Within DFT-r2SCAN, SrAgIn3 (Cmcm) is found to have a states at the Fermi level per eV per atom of its element (Sr 4d) of 0.37, a states at the Fermi level per eV per atom of its element (Ag 4d) of 0.044, a states at the Fermi level per eV per atom of its element (In 5s) of 0.055 and a states at the Fermi level per eV per atom of its element (In 5p) of 0.37. orthorhombic Y₄GeCSb (Cmcm, #63) was studied in DFT-r2SCAN, where its states at the Fermi level per eV per atom of its element (Y 4d) equals 0.84, its states at the Fermi level per eV per atom of its element (Ge 4s) equals 0.009, its states at the Fermi level per eV per atom of its element (Ge 4p) equals 0.10, its states at the Fermi level per eV per atom of its element (C 2p) equals 0.080, its states at the Fermi level per eV per atom of its element (Sb 5s) equals 0.009 and its states at the Fermi level per eV per atom of its element (Sb 5p) equals 0.053. rhombohedral Gd₂Zn₁₇ (R3̄m, #166) was studied in DFT-r2SCAN, where its states at the Fermi level per eV per atom of its element (Gd 5d) equals 0.66, its states at the Fermi level per eV per atom of its element (Gd 4f) equals 0.035 and its states at the Fermi level per eV per atom of its element (Zn 3d) equals 0.005. Within DFT-r2SCAN, monoclinic Ba₃Mg₇Au₄ (C2/m, #12) is found to have a states at the Fermi level per eV per atom of its element (Ba 5d) of 1.10 and a states at the Fermi level per eV per atom of its element (Au 5d) of 0.048. Within r2SCAN+rVV10, tetragonal AgCuHgGeSe₄ (I4̄, #82) is found to have a states at the Fermi level per eV per atom of its element (Ag 4d) of 0.003, a states at the Fermi level per eV per atom of its element (Cu 3d) of 0.010, a states at the Fermi level per eV per atom of its element (Hg 5d) of 0.001, a states at the Fermi level per eV per atom of its element (Ge 4s) of 0.00, a states at the Fermi level per eV per atom of its element (Ge 4p) of 0.00 and a states at the Fermi level per eV per atom of its element (Se 4p) of 0.006. Within DFT-r2SCAN, tetragonal Ac₂Pt₃GaSi₄ (P4̄m2, #115) is found to have a states at the Fermi level per eV per atom of its element (Ac 6d) of 0.41, a states at the Fermi level per eV per atom of its element (Ac 5f) of 0.10, a states at the Fermi level per eV per atom of its element (Pt 5d) of 0.17, a states at the Fermi level per eV per atom of its element (Ga 4s) of 0.059, a states at the Fermi level per eV per atom of its element (Ga 4p) of 0.13 and a states at the Fermi level per eV per atom of its element (Si 3p) of 0.27. orthorhombic Dy₂Rh₃Si₅ (Ibam, #72) was studied in DFT-r2SCAN, where its states at the Fermi level per eV per atom of its element (Dy 5d) equals 0.47, its states at the Fermi level per eV per atom of its element (Rh 4d) equals 0.38 and its states at the Fermi level per eV per atom of its element (Si 3p) equals 0.25. orthorhombic Ti₂Pt₃Al (Cmmm, #65) was studied in DFT-r2SCAN, where its states at the Fermi level per eV per atom of its element (Ti 3d) equals 1.13, its states at the Fermi level per eV per atom of its element (Pt 5d) equals 0.41 and its states at the Fermi level per eV per atom of its element (Al 3p) equals 0.21. Within DFT-r2SCAN, monoclinic Sc₅HfAs₆ (C2/m, #12) is found to have a states at the Fermi level per eV per atom of its element (Sc 3d) of 0.27, a states at the Fermi level per eV per atom of its element (Hf 5d) of 0.36, a states at the Fermi level per eV per atom of its element (As 4s) of 0.001 and a states at the Fermi level per eV per atom of its element (As 4p) of 0.065. GdTcSi (P4/nmm) was studied in DFT-r2SCAN, where its states at the Fermi level per eV per atom of its element (Gd 5d) equals 0.44, its states at the Fermi level per eV per atom of its element (Gd 4f) equals 0.029, its states at the Fermi level per eV per atom of its element (Tc 4d) equals 0.74 and its states at the Fermi level per eV per atom of its element (Si 3p) equals 0.20. Hf3Ti2Rh3 (P63/mcm) was studied in DFT-r2SCAN, where its states at the Fermi level per eV per atom of its element (Hf 5d) equals 0.84, its states at the Fermi level per eV per atom of its element (Ti 3d) equals 1.22 and its states at the Fermi level per eV per atom of its element (Rh 4d) equals 0.21. Within DFT-r2SCAN, orthorhombic V₁₂FeSi₃ (Pmmm, #47) is found to have a states at the Fermi level per eV per atom of its element (V 3d) of 1.01, a states at the Fermi level per eV per atom of its element (Fe 3d) of 0.50 and a states at the Fermi level per eV per atom of its element (Si 3p) of 0.14. Within DFT-r2SCAN, tetragonal Ca₂Au₄Ga₃Sn (P4̄m2, #115) is found to have a states at the Fermi level per eV per atom of its element (Ca 3d) of 0.37, a states at the Fermi level per eV per atom of its element (Au 5d) of 0.10, a states at the Fermi level per eV per atom of its element (Ga 4s) of 0.070, a states at the Fermi level per eV per atom of its element (Ga 4p) of 0.51, a states at the Fermi level per eV per atom of its element (Sn 5s) of 0.065 and a states at the Fermi level per eV per atom of its element (Sn 5p) of 0.38. Within DFT-r2SCAN, orthorhombic Nb₆MoRu₅ (Immm, #71) is found to have a states at the Fermi level per eV per atom of its element (Nb 4d) of 0.98, a states at the Fermi level per eV per atom of its element (Mo 4d) of 0.24 and a states at the Fermi level per eV per atom of its element (Ru 4d) of 0.76. tetragonal Cr₃Pt₁₂In (P4/mmm, #123) was studied in DFT-r2SCAN, where its states at the Fermi level per eV per atom of its element (Cr 3d) equals 1.48, its states at the Fermi level per eV per atom of its element (Pt 5d) equals 1.00, its states at the Fermi level per eV per atom of its element (In 5s) equals 0.048 and its states at the Fermi level per eV per atom of its element (In 5p) equals 0.11. Within DFT-r2SCAN, hexagonal Ti₅VGa₃ (P6₃/mcm, #193) is found to have a states at the Fermi level per eV per atom of its element (Ti 3d) of 0.89, a states at the Fermi level per eV per atom of its element (V 3d) of 0.78, a states at the Fermi level per eV per atom of its element (Ga 4s) of 0.012 and a states at the Fermi level per eV per atom of its element (Ga 4p) of 0.10. Within DFT-r2SCAN, hexagonal Sc₃Pd₃Al₂ (P6₃/mcm, #193) is found to have a states at the Fermi level per eV per atom of its element (Sc 3d) of 0.99, a states at the Fermi level per eV per atom of its element (Pd 4d) of 0.14 and a states at the Fermi level per eV per atom of its element (Al 3p) of 0.45. Within DFT-r2SCAN, monoclinic Sr₃Ag₂Sn₄ (C2/m, #12) is found to have a states at the Fermi level per eV per atom of its element (Sr 4d) of 0.35, a states at the Fermi level per eV per atom of its element (Ag 4d) of 0.073, a states at the Fermi level per eV per atom of its element (Sn 5s) of 0.025 and a states at the Fermi level per eV per atom of its element (Sn 5p) of 0.49. orthorhombic FeCo₄Zn₂ (Cmmm, #65) was studied in DFT-r2SCAN, where its states at the Fermi level per eV per atom of its element (Fe 3d) equals 0.43, its states at the Fermi level per eV per atom of its element (Co 3d) equals 0.74 and its states at the Fermi level per eV per atom of its element (Zn 3d) equals 0.010. Within DFT-r2SCAN, cubic RuRhZnSb (F4̄3m, #216) is found to have a states at the Fermi level per eV per atom of its element (Ru 4d) of 0.77, a states at the Fermi level per eV per atom of its element (Rh 4d) of 0.53, a states at the Fermi level per eV per atom of its element (Zn 3d) of 0.006, a states at the Fermi level per eV per atom of its element (Sb 5s) of 0.088 and a states at the Fermi level per eV per atom of its element (Sb 5p) of 0.18. tetragonal VMn₂Pd₉ (P4/mmm, #123) was studied in DFT-r2SCAN, where its states at the Fermi level per eV per atom of its element (V 3d) equals 1.66, its states at the Fermi level per eV per atom of its element (Mn 3d) equals 0.14 and its states at the Fermi level per eV per atom of its element (Pd 4d) equals 0.63. hexagonal WMoRh₆ (P6̄m2, #187) was studied in DFT-r2SCAN, where its states at the Fermi level per eV per atom of its element (W 5d) equals 0.43, its states at the Fermi level per eV per atom of its element (Mo 4d) equals 0.68 and its states at the Fermi level per eV per atom of its element (Rh 4d) equals 0.85. monoclinic BaAgTeSe₃ (P2₁/m, #11) was studied in r2SCAN+rVV10, where its states at the Fermi level per eV per atom of its element (Ag 4d) equals 0.015, its states at the Fermi level per eV per atom of its element (Ba 5d) equals 0.063, its states at the Fermi level per eV per atom of its element (Te 5s) equals 0.006, its states at the Fermi level per eV per atom of its element (Te 5p) equals 0.49 and its states at the Fermi level per eV per atom of its element (Se 4p) equals 0.17. hexagonal Hf₆ZnSe₂ (P6̄2m, #189) was studied in DFT-r2SCAN, where its states at the Fermi level per eV per atom of its element (Hf 5d) equals 0.49, its states at the Fermi level per eV per atom of its element (Zn 3d) equals 0.021 and its states at the Fermi level per eV per atom of its element (Se 4p) equals 0.065.